YTiNbIr2 [I-4m2] | HSE12 | density of states within about 0.2 eV of the Fermi energy 0.462 states/eV per atom
RhPd2Sn [P4/mmm] | HSEsol | density of states within about 0.2 eV of the Fermi energy 0.641 states/eV per atom | mean Fermi speed 3.943 10⁵ m/s